Simulation summary

[transition-state theory on HSE06-D3(BJ)//r²SCAN+rVV10] amorphous InGaZnO4 with 6.9 OH per nm², reaction MoO2Cl2 → MoO2Cl* + Cl* at a full inhibitor layer of butanethiol (bound by BuSH + OH* → C4H9S* + H2O; 5.2 per nm²), less one molecule per cell,, 1.16 nm² cell, gas at 10 Pa (remark: not checked against measurements; from a constrained structure, not a true saddle; one patch of a glass that a learned potential made; the slab has a lower form; the top may be a constrained point on the way into the layer; with estimated vibrations): log10 of the forward rate constant from the adsorbed state (s⁻¹) at 400 °C = 11.6